Computed values

crystal	space group	system	functional	mean nearest-neighbour (NN) spacing [Å]	smallest first-neighbour distance of phosphorus [Å]	distance from phosphorus to the furthest atom in its first coordination sphere [Å]
Ga3PSb2	P3m1, no. 156	+4.5% shear strain between [0001] and [11-20]	r²SCAN	2.495	2.361	2.530